We ran rev-vdW-DF2//r2SCAN+rVV10 on InMe3 adsorbed on fluorinated bixbyite In2O3(111), with 3.4 bridging F per nm² (not dissociated, surface concentration 0.56E14 cm-2) (remark: not checked against measurements; partly dissociated, with a bond stretched by over 18%; at best metastable, as a reacted form is lower in r2SCAN+rVV10; a bond of the surface opens) and found that its E_ads (negative for stable adsorption) is -1.08 eV.